OH-terminated α-cristobalite SiO2(101) with 4.9 single Si-OH groups per nm², band of the O-H stretch of OH bonded to Zr (the 3rd highest in wavenumber of 3 such; one mode per cell) at the reacting site before the step Zr-O-H* + Hf(NMe2)4 → Zr-O-Hf(NMe2)3* + HNMe2 (earlier: ZrCl4 binds at O-H and loses Cl as HCl, then H2O replaces the grafted group's Cl with OH, releasing HCl (three times)), 1.6 nm² surface cell by PBEsol (remark: such values missed their lab check in r2SCAN+rVV10) -> harmonic frequency 3705 cm⁻¹